DFT results

Formula, Symmetry, Method, Remark, Result
monoclinic Pt3SeS5, #8, rVV10, -, Voigt–Reuss–Hill shear modulus 34.77 GPa; VRH Young's modulus 85.55 GPa; isotropic Poisson ratio (VRH) 0.230
orthorhombic ordered Ga0.5Al0.5P0.25Sb0.75, #25, GGA-PBEsol, doubtful: the gap is so narrow that the bands may be crossed or inverted, calculated bandgap energy 0.13 eV